{"compound": "NaAc2TaO6", "space_group": "P2_1/c, No. 14", "method": "r2SCAN", "electron effective mass m* [m_0]": 2.50}
{"compound": "C16H20Gd2O20S2", "space_group": "P-1", "method": "r2SCAN+rVV10", "modulus of the sulfur nuclear quadrupole coupling e²Qq/h [MHz]": 2.62, "highest S NQR frequency [MHz]": 1.37}
{"compound": "CaRuIrGa2", "space_group": "P4/nmm", "method": "r2SCAN", "heat of formation [eV per atom]": -0.47}
{"compound": "AsP", "space_group": "C2/m, No. 12", "method": "r2SCAN+rVV10", "avg. Bader vol. (As) [Å^3]": 22.0, "avg. Bader vol. (P) [Å^3]": 21.1}
{"compound": "Ba3Ca2As4", "space_group": "C2/m, No. 12", "method": "r2SCAN+rVV10", "D(E_F) [per eV per atom]": 0.029}
{"compound": "V5Pt", "space_group": "C2/m", "method": "r2SCAN", "V 3d electron count per atom (filled states)": 4.0, "V 3d-band center vs. E_F (occupied states) [eV]": -1.67, "Pt 5d electron count per atom (filled states)": 8.8, "Pt 5d-band center vs. E_F (occupied states) [eV]": -4.83}
{"compound": "Ti2Ni4Cu3", "space_group": "P-3m1, No. 164", "method": "r2SCAN", "elastic constant C11 [GPa]": 293, "elastic constant C12 [GPa]": 163, "elastic constant C13 [GPa]": 112, "elastic constant C33 [GPa]": 319, "elastic constant C44 [GPa]": 43.3, "elastic constant C14 [GPa]": 53.5}
{"compound": "ScFe6Al6", "space_group": "Immm, No. 71", "method": "r2SCAN", "avg. Bader vol. (Sc) [Å^3]": 11.2, "avg. Bader vol. (Fe) [Å^3]": 17.5, "avg. Bader vol. (Al) [Å^3]": 10.4}
{"compound": "C34H32Cl4CuN6O2", "space_group": "P-1, No. 2", "method": "r2SCAN+rVV10", "mean atomic volume [Å3/atom]": 10.2}
{"compound": "ordered BaGa2.5Al1.5", "space_group": "Ibam, No. 72", "method": "r2SCAN", "interband contribution to ε_2 at 3 eV": 19, "interband contribution to ε_2 at 5 eV": 4.8}
{"compound": "Ti4Ta3Nb4", "space_group": "C2/m, No. 12", "method": "r2SCAN", "mean atomic volume [Å3/atom]": 17.7}
{"compound": "Sc2W4Ga3C3", "space_group": "C2/c", "method": "r2SCAN", "heat of formation [eV per atom]": -0.36}
{"compound": "BaFeF4", "space_group": "Cmc2_1, No. 36", "method": "r2SCAN+U", "electron effective mass m* [m_0]": 1.00}
{"compound": "HfTi2NiRh2Al3", "space_group": "Amm2, No. 38", "method": "r2SCAN", "main component V_zz of the EFG tensor at Hf [×10²¹ V/m²]": 10.4, "Hf quadrupolar asymmetry parameter η_Q": 0.59, "modulus of the hafnium nuclear quadrupole coupling e²Qq/h [MHz]": 849, "highest Hf NQR frequency [MHz]": 175, "main component V_zz of the EFG tensor at Ti [×10²¹ V/m²]": 2.28, "Ti quadrupolar asymmetry parameter η_Q": 0.26}
{"compound": "Ca3PtIn5", "space_group": "P-62m", "method": "r2SCAN", "real part of the dielectric constant at a wavelength of 633 nm": -4.2, "imaginary relative permittivity (2nk) at 633 nm": 29}
{"compound": "Ti2RhAu6", "space_group": "C2/m, No. 12", "method": "r2SCAN", "avg. Bader vol. (Ti) [Å^3]": 9.8, "avg. Bader vol. (Rh) [Å^3]": 16.5, "avg. Bader vol. (Au) [Å^3]": 18.8}
{"compound": "LaCH", "space_group": "C2/m, No. 12", "method": "r2SCAN", "D(E_F) [per eV per atom]": 0.30}
{"compound": "AuInSe2", "space_group": "P-1, No. 2", "method": "r2SCAN+rVV10", "elastic constant C24 [GPa]": -6.4, "elastic constant C25 [GPa]": -4.5, "elastic constant C26 [GPa]": 12.9, "elastic constant C34 [GPa]": 1.3, "elastic constant C35 [GPa]": 3.5, "elastic constant C36 [GPa]": 2.9}
{"compound": "InSCl", "space_group": "P2_1/c, No. 14", "method": "r2SCAN+rVV10", "elastic constant C46 [GPa]": -9.1}
{"compound": "ordered Ba0.2Ca0.8Mg", "space_group": "P4/mmm, No. 123", "method": "r2SCAN", "main component V_zz of the EFG tensor at Ba [×10²¹ V/m²]": -8.09, "Ba quadrupolar asymmetry parameter η_Q": 0.00, "modulus of the barium nuclear quadrupole coupling e²Qq/h [MHz]": 46.2, "highest Ba NQR frequency [MHz]": 23.1}
{"compound": "Rb3U3GeSe8", "space_group": "R-3m, No. 166", "method": "r2SCAN+rVV10", "U atomic magnetic moment μ(U) [Bohr magnetons]": 2.24}
{"compound": "La2AuZn", "space_group": "Pmma", "method": "r2SCAN", "heat of formation [eV per atom]": -0.59}
{"compound": "La6AsTe3S2", "space_group": "C2/m, No. 12", "method": "r2SCAN+rVV10", "interband contribution to ε_2 at 0.5 eV": 73, "interband contribution to ε_2 at 0.75 eV": 24, "interband contribution to ε_2 at 1 eV": 26, "interband contribution to ε_2 at 1.25 eV": 9.4, "interband contribution to ε_2 at 1.5 eV": 4.4, "interband contribution to ε_2 at 2 eV": 2.2}
{"compound": "K3LiSiO4", "space_group": "P2_1/c, No. 14", "method": "r2SCAN", "elastic constant C46 [GPa]": -3.8}